r2SCAN+D4 gives a neutral V_Se center in tetragonal Cd₆SSe₂Te₃ in #115 (24-atom host supercell, chemical potentials taken from the elemental phases) a formation energy E_f of 2.78 eV.
r2SCAN predicts that a neutral V_Ba center in monoclinic Ag₂BaSiSe₂Te₂ in #5 (32-atom host supercell, chemical potentials taken from the elemental phases) has a formation energy E_f of 5.54 eV.
r2SCAN gives a neutral Vac_O center (site 3 of 3) in monoclinic MnV₃Zn₂O₈ in #12 (28-atom host supercell, chemical potentials taken from the elemental phases) (remark: doubtful: the cell isn't fully relaxed) a formation energy E_f of 4.87 eV.
r2SCAN gives a neutral In_Sb center (site 5 of 8) in triclinic AlGa₆InSb₈ in #1 (32-atom host supercell, chemical potentials taken from the elemental phases) a formation energy E_f of 1.40 eV.
rev-vdW-DF2 gives a neutral Pd vacancy (8-fold site) in Pd2Te3 in R-3 (40-atom cell, Pd-rich) (remark: doubtful: it includes the strain energy of another functional's geometry) a formation energy E_f of 0.17 eV.
HSE06 predicts that a neutral Zn_Rh center in tetragonal ZnCoRhTa in #119 (32-atom host supercell, chemical potentials taken from the elemental phases) (remark: doubtful: it includes the strain energy of another functional's geometry) has a formation energy E_f of 2.57 eV.
HSE06 gives a neutral V_Ge center in rhombohedral Ni₂FeGeO₆ in #146 (40-atom host supercell, chemical potentials taken from the elemental phases) (remark: doubtful: it includes the strain energy of another functional's geometry) a formation energy E_f of 8.40 eV.
r2SCAN predicts that a neutral Mg vacancy (site 2 of 3) in Mg3Sc2SiO8 in Cm (28-atom cell, from the pure elements) has a formation energy E_f of 9.14 eV.
r2SCAN+D3(BJ) gives a neutral V_S center (site 1 of 8) in trigonal TiZrHf₂S₈ in #156 (36-atom host supercell, chemical potentials taken from the elemental phases) a formation energy E_f of 3.90 eV.
r2SCAN gives a neutral V_Cu center in tetragonal CuTlF₃ in #140 (30-atom host supercell, chemical potentials taken from the elemental phases) (remark: doubtful) a formation energy E_f of 2.47 eV.
r2SCAN predicts that a neutral N vacancy (next to 2 Ti and 4 Zr) in ZrTi2N3 in I4/mmm (30-atom cell, from the pure elements) has a formation energy E_f of 3.43 eV.
HSE06 predicts that a neutral Ag vacancy in Ca2AgIn8 in P4/mmm (44-atom cell, from the pure elements) (remark: doubtful: it includes the strain energy of another functional's geometry) has a formation energy E_f of 0.36 eV.
r2SCAN predicts that a neutral Pd_Cu center (next to 2 Cu and 10 Pd) in orthorhombic Cu₃Pd₁₃ in #38 (Pd-rich limit, 32-atom supercell) has a formation energy E_f of 0.02 eV.
PET-MAD-S 1.6 (machine-learned potential) predicts that a neutral Cu_Pd center in hexagonal CuPdSr₂As₂ in #187 (24-atom host supercell, chemical potentials taken from the elemental phases) has a formation energy E_f of 0.41 eV.
PET-OMAD-S (machine-learned potential) predicts that a neutral Ga_Ir center (9-fold site) in monoclinic GaIr₄Y₄ in #12 (27-atom host supercell, chemical potentials taken from the elemental phases) has a formation energy E_f of 0.06 eV.
r2SCAN gives a neutral Ca vacancy in CaPd7 in Fm-3m (32-atom cell, Pd-rich) a formation energy E_f of 0.96 eV.
MACE-MPA-0 (machine-learned potential) predicts that a neutral V_S center (site 1 of 3) in trigonal Y₂Cs₂S₃Te in #156 (32-atom host supercell, chemical potentials taken from the elemental phases) has a formation energy E_f of 4.29 eV.
PBEsol predicts that a neutral Vac_V center in rhombohedral VIn₂MgO₆ in #146 (40-atom host supercell, chemical potentials taken from the elemental phases) has a formation energy E_f of 7.32 eV.
PBEsol gives a neutral Mn-on-Sb antisite in Hf5MnSb2 in C2/c (32-atom cell, from the pure elements) a formation energy E_f of 1.54 eV.
AM05 gives a neutral V_Cu center in orthorhombic HfCuKS₃ in #63 (36-atom host supercell, chemical potentials taken from the elemental phases) (remark: doubtful: it includes the strain energy of another functional's geometry) a formation energy E_f of 1.15 eV.
r2SCAN gives a neutral Pt_Ni center in rhombohedral NiPtCoSi₃ in #160 (24-atom host supercell, chemical potentials taken from the elemental phases) a formation energy E_f of 0.01 eV.
HSE06+D3(BJ) predicts that a neutral V_H center in orthorhombic BaP₂O₄H₄ in #68 (44-atom host supercell, chemical potentials taken from the elemental phases) (remark: doubtful: it includes the strain energy of another functional's geometry) has a formation energy E_f of 1.64 eV.
HSE06 predicts that a neutral V_Si center (next to 2 Ge and 2 Sn) in triclinic Sn₂SiGe₃ in #1 (24-atom host supercell, chemical potentials taken from the elemental phases) (remark: doubtful: it includes the strain energy of another functional's geometry) has a formation energy E_f of 1.97 eV.
r2SCAN+rVV10 gives a neutral V_B center (3-fold site) in orthorhombic NbTi₂B₄ in #71 (35-atom host supercell, chemical potentials taken from the elemental phases) a formation energy E_f of 2.94 eV.
r2SCAN+rVV10 predicts that a neutral Vac_V center in orthorhombic VTi₂ZrN₄ in #22 (32-atom host supercell, chemical potentials taken from the elemental phases) has a formation energy E_f of 1.74 eV.
SevenNet-l3i5 (machine-learned potential) gives a neutral Mg_Sc center in cubic Sc₃MgO in #221 (40-atom host supercell, chemical potentials taken from the elemental phases) a formation energy E_f of 0.97 eV.
BEEF-vdW predicts that a neutral V_In center (site 1 of 4) in monoclinic GaIn₂P₂As in #6 (24-atom host supercell, chemical potentials taken from the elemental phases) (remark: doubtful: it includes the strain energy of another functional's geometry) has a formation energy E_f of 3.43 eV.
r2SCAN predicts that a neutral V_Sn center in orthorhombic SnGe₃ in #63 (Ge-rich limit, 32-atom supercell) has a formation energy E_f of 2.88 eV.
PBEsol predicts that a neutral Nb interstitial in NbMoN in P3m1 (27-atom cell, from the pure elements) (remark: doubtful: two programs disagree under PBEsol) has a formation energy E_f of 5.09 eV.
PBEsol predicts that a neutral Arᵢ center in tetragonal Rb₂TeO₄ in #139 (35-atom host supercell, chemical potentials taken from the elemental phases) has a formation energy E_f of 2.94 eV.
r2SCAN predicts that a neutral V_Li center in cubic In₂PtLi in #225 (32-atom host supercell, chemical potentials taken from the elemental phases) (remark: doubtful) has a formation energy E_f of 0.37 eV.
PET-OMAD-S (machine-learned potential) predicts that a neutral In_Ga center (next to 2 P and 2 Sb) in monoclinic Ga₂InP₂Sb in #8 (36-atom host supercell, chemical potentials taken from the elemental phases) has a formation energy E_f of 0.45 eV.